Computed values

## magnesium germanium nitride in No. 160, +0.75% isotropic strain within the (0001) plane
PET-OMat-S (machine-learned potential) results
volume: 12 Å3/atom

## W4S7Se in No. 6
PET-MAD-S 1.6+D3(BJ) (machine-learned potential) results
volume: 18 Å3/atom